Within SCAN0, rhombohedral LaInTe₂ (space group R3m) ([112̄0] axis strained uniaxially by +2%) is found to have a calculated Eg (direct) of 2.817 eV.